Simulation summary

bare W(110), butylsilane adsorbed, 1.13 nm² cell by r²SCAN+rVV10 -> molecular adsorption energy (negative if bound) -3.58 eV
RhAl (Pm-3m), randomly placed interstitial C atoms, 6.1 per 100 lattice sites by PBEsol (remark: a cell changed shape, which a film might not allow) -> shortest distance from C to the nearest C 2.65 Å, shortest distance from C to the nearest Al 1.85 Å, shortest distance from C to the nearest Rh 1.93 Å, shortest distance from Al to the nearest Al 2.62 Å, shortest distance from Al to the nearest Rh 2.38 Å, shortest distance from Rh to the nearest Rh 2.77 Å
reaction CNH* → CN* + H* on Al/Ni-terminated NiAl(110) precovered with 6.4 CN per nm², supercell area of 0.94 nm² by rev-vdW-DF2 (remark: not checked against measurements; the layer rearranges into a higher form than its reference, and a lower one may exist) -> reaction energy (each species adsorbed separately) 0.32 eV
monoclinic HfO2 (P21/c), Hf-site Mo, charge -2, spin 1, about C1 symmetry, nucleus: Mo with 6 O at 2.06 to 2.36 Å, part of the defect and with the most spin by HSE06 (remark: transition-metal guests' couplings missed their lab check; this charge is never the stable one; the orbital term is left out, and may be large) -> principal ⁹⁵Mo hyperfine value (smallest in size) 84.5 MHz, principal ⁹⁵Mo hyperfine value (middle in size) 116 MHz, principal ⁹⁵Mo hyperfine value (largest in size) 127 MHz, core-polarization part of the isotropic ⁹⁵Mo hyperfine coupling 18.2 MHz
isolated Mo adatom on F-covered Si(111) (F bound 1:1 to the top-layer Si atoms) by HSE06+D3(BJ)//r²SCAN+rVV10 (remark: the same calculation in r2SCAN+rVV10 missed its lab check on metal adatoms; the adatom is metastable, as it's lower once it enters or rearranges the surface; D3's coefficients switch near this geometry; functionals disagree on its spin; an idealized termination) -> adsorption energy from the free atom (negative if bound) -1.937 eV
(0001)-cut slab of B4 (wurtzite, P63mc) AlN with 6 cationic layers and vacuum on both sides, 2×2 slab, F⁻ on the positive side and H⁺ on the negative side, each at a coverage of 3 per 33 Å² by HSE06 on r²SCAN+rVV10 geometries (remark: this method missed its lab check; sensitive to the arrangement of H; the k-mesh can miss a band edge) -> ionisation energy (from the bulk band edge, polarization's positive face) 10.26 eV, ionisation energy (from the bulk band edge, polarization's negative face) 4.73 eV
reaction N2H4* → NH2NH* + H* on Ru(0001) precovered with 0.6 cymene per nm², 1.59 nm² cell, cymene: p-cymene by harmonic transition-state theory on RPBE//rev-vdW-DF2 (remark: any barrier to entering the layer is left out) -> log10 of the reaction probability per collision from the gas (300 °C, if the layer doesn't block it) -5.1
polar orthorhombic (Pca21) ZrO2 with Ga on 3.12% of the cation sites and Nb on 3.12% of the cation sites, stress-free, one quasi-random Zr30GaNbO64 cell by r2SCAN (remark: not checked against measurements) -> mean optical permittivity 5.06
AlSb (F-43m), C on Sb's site by r²SCAN+rVV10 -> Bader charge of the C atom (defect charge -1) -2.86 e
amorphous Al2O3 surface bearing 7.2 OH groups per nm², inhibitor layer of butanoic acid (bound by nPrCOOH + OH* → C4H7O2* + H2O), surface cell area 1.11 nm² by HSE06-D3(BJ)//r²SCAN+rVV10 (remark: r2SCAN+rVV10 missed its lab check on layers' densities and losses; one patch of a glass that a learned potential made; the slab has a lower form) -> reaction energy per added molecule (from 0 to 0.9 per nm²) -0.83 eV, reaction energy per added molecule (from 0.9 to 1.8 per nm²) -0.91 eV, reaction energy per added molecule (from 1.8 to 2.7 per nm²) -0.64 eV, reaction energy per added molecule (from 2.7 to 3.6 per nm²) -0.40 eV, reaction energy per added molecule (from 3.6 to 4.5 per nm²) -0.14 eV, reaction energy per added molecule (from 4.5 to 5.4 per nm²) 0.62 eV
gaseous SnF2Cl, name: chlorodifluorotin by CCSD(T)//ωB97X-D3(BJ) (remark: not checked against measurements) -> vertical ionization energy 10.50 eV, adiabatic ionization energy 9.49 eV, vertical electron affinity 3.49 eV, adiabatic electron affinity 4.16 eV, anion vertical detachment energy 4.68 eV
reaction BC* → B* + C* on Si-terminated PtSi(011) (axes b < a < c) by harmonic transition-state theory on rev-vdW-DF2 (remark: this method missed its lab check on barriers; the surface itself rearranges; a much lower path may exist) -> log10 of the forward rate constant in s⁻¹ (200 °C) -10.4, log10 of the forward rate constant in s⁻¹ (300 °C) -6.3, log10 of the forward rate constant in s⁻¹ (400 °C) -3.4, log10 of the backward rate constant in s⁻¹ (300 °C, per site at unit coverages) 5.8
Mo(110), with half a layer of O in threefold hollows (2×1), F atom (bonded to C; one of 6 alike) of intact adsorbed hexafluoroacetylacetone (enol), coverage 0.89 per nm² by RPBE ΔSCF on r²SCAN+rVV10 geometries (remark: not checked against measurements; at best metastable, as a reacted form is lower) -> core-level F 1s binding-energy shift (relative to F bonded to C in gaseous Hhfac, 1.32 Å from its heavy neighbour, after adding the adsorbate-free surface's work function) -1.88 eV
V_O + S near the interface of a-SiO2 on a-InGaZnO4 (model 2), in the amorphous InGaZnO4, 1.3 Å away from interface 2 by HSE06 (remark: one site in one model; a metastable level; the glass itself may hold the carrier; this method missed its lab check) -> transition level above valence band of amorphous InGaZnO4 (+1/0) 0.89 eV
gas-phase dissociative ionization e⁻ + SiH3Me → SiH3⁺ + CH3 + 2 e⁻ by PBE0-D3(BJ)//ωB97X-D3(BJ) (remark: not checked against measurements) -> thermochemical threshold energy at 0 K 11.85 eV
Rh (Fm-3m), bound vacancy–nitrogen pair by PBEsol on rescaled r²SCAN geometries (remark: not checked against measurements) -> log10 of the vacancies per host atom needed to trap half of the N (100 °C) -13.7, log10 of the vacancies per host atom needed to trap half of the N (400 °C) -7.9, log10 of the vacancies per host atom needed to trap half of the N (800 °C) -5.2